Calculated properties

Task: estimate the r²SCAN+rVV10 result for initially clean Cu(110) after adsorption of 2.8 H atoms per nm² (0.72 nm² supercell) (remark: from a provisional projection).
Answer: initial mean ICOHP of intact Cu–Cu backbonds, surface Cu later bonded to 1 added H -0.88 eV and ⟨ICOHP⟩ of intact Cu–Cu backbonds, after modification, surface Cu with 1 added H -0.81 eV